First-principles data

MgTi2Nb (P4/mmm, no. 123), (110) surface plane, thickness t = 7.0 Å by HSE06 -> E_vac − EF 4.21 eV
H2CuSeO5 (P-1, no. 2), P_O center (site 5 of 5), 1-in-20 replacement by HSE06 (remark: doubtful) -> computed widest band gap in the vicinity of the Fermi level 1.303 eV
Mo3Cu4Al4 (Cm, no. 8), neutral Va_Cu center (site 1 of 4), 33 atoms per supercell by r2SCAN -> near-Fermi-level density of states (DOS, window half-width ≈ 0.4 eV) 0.518 states/eV per atom
Pt4Cu2Al9 (P-1, no. 2) by HSE03 -> near-Fermi-level density of states (DOS, window half-width ≈ 0.4 eV) 0.192 states/eV per atom
ZnSnSi2O7 (C2/c), Cd substituting for Zn, 1 in 4 by HSE06 -> lattice parameter a 6.541 Å, unit-cell parameter b 8.447 Å, lattice parameter c 9.383 Å, doped-site bond distance d_avg, averaged over the 6 nearest neighbours 2.277 Å, ΔV_atom/V_atom 1.687 %
BaGe3Te4 (Pm, no. 6) by PBEsol -> atomic volume 29.8 Å³ per atom
Fe9Co2Pt (P4/mmm, no. 123), neutral Va_Co center, 24 atoms per supercell by PBEsol -> near-Fermi-level density of states (DOS, window half-width ≈ 0.4 eV) 0.819 states/eV per atom, electron spin polarization in an energy window around EF -16.73 %, total magnetization of the cell 52.36 Bohr magnetons, largest local spin magnetic moment μ_spin 2.773 Bohr magnetons
Cs2BeO2 (C2/m, no. 12), neutral H_i center, 30 atoms per supercell by PBEsol (remark: doubtful) -> total magnetization of the cell 0.185 Bohr magnetons, largest local spin magnetic moment μ_spin 0.005 Bohr magnetons
BiTeS2O (P4/nmm, no. 129) by r2SCAN -> E_form -0.51 eV atom⁻¹
TiPdGe (P-62m, no. 189), Pb_Ge center (next to 6 Pd and 3 Ti), doped with 16.7% lead by r2SCAN (remark: doubtful: the average over energy may be far from the value at the Fermi level itself, and can even change the other way) -> near-Fermi-level density of states (DOS, window half-width ≈ 0.4 eV) 0.597 states/eV per atom
Ga3Al4N7 (R-3m, no. 166), Zn_Al center (site 2 of 2), doped with 6.25% zinc by PBEsol -> computed widest band gap in the vicinity of the Fermi level 2.216 eV, computed energy gap between occupied and unoccupied states 0.000 eV
Ag5Al2 (I4/mmm), (110) surface, 10.8 Å film by LDA -> near-Fermi-level density of states (DOS, window half-width ≈ 0.2 eV) 0.338 states/eV per atom